* a stack of orthorhombic Hf0.5Zr0.5O2 between TiN(111) electrodes, interface 2: HSE06 (remark: one small model of the interface; run without spin; this method failed its lab check) electron barrier from the Fermi level to the oxide's CBM 0.77 eV
* TiN(001)/a-ZrO₂/TiN(001) sandwich structure with 5.2 additional oxygen atoms per square nanometre, interface 1: PBEsol (remark: one small model of the interface; the same calculation in HSE06 failed its lab check) electron barrier from the Fermi level to the oxide's CBM 1.55 eV
* a stack of amorphous HfO2 between TaN(001) electrodes, interface 1: HSE06 (remark: one small model of the interface; this method failed its lab check) electron barrier from the Fermi level to the oxide's CBM 1.29 eV
* a-HfO₂ sandwiched between two TiN(001) electrodes, interface 2: PBEsol (remark: one small model of the interface; the same calculation in HSE06 failed its lab check) electron barrier from the Fermi level to the oxide's CBM 0.66 eV